Simulation summary

hexagonal Cu3Sn intermetallic [P63/mmc, #194] was studied in PBEsol (remark: without LO-TO splitting), where its highest phonon wavenumber at q = 0 (without LO–TO splitting) equals 229 cm⁻¹.

Within rVV10, monoclinic BiSbSeTe2 [C2/m, #12] is found to have an enthalpy of formation of -0.2 eV atom⁻¹.

Within HSE06, rhombohedral sodium zinc oxide (Na2ZnO2) [R-3m, #166] (remark: without LO-TO splitting) is found to have a highest phonon wavenumber at q = 0 (without LO–TO splitting) of 438 cm⁻¹.

monoclinic Fe2As2O7 [C2/m, #12] was studied in PET-OMat-S (machine-learned potential) (remark: doubtful: it relaxed to a cell whose proportions differ from the given one's by over 8%), where its mean atomic volume equals 13 Å³/atom.

monoclinic lithium indium oxide (Li5InO4) [C2/m, #12] was studied in MACE-MPA-0+D3(BJ) (machine-learned potential), where its enthalpy of formation equals -1.9 eV atom⁻¹.

Within PET-OMat-S (machine-learned potential), tetragonal Mn2Sn intermetallic [P4/nmm, #129] is found to have an enthalpy of formation of 0.1 eV atom⁻¹.

Within HSE06, monoclinic copper mercury aluminum telluride (CuHg2AlTe4) [Cm, #8] is found to have a theoretical Eg of 0.8 eV.

Within PBEsol, orthorhombic scandium nickel germanide (Sc2Ni2Ge) [Immm, #71] is found to have a mean atomic volume of 15 Å³/atom.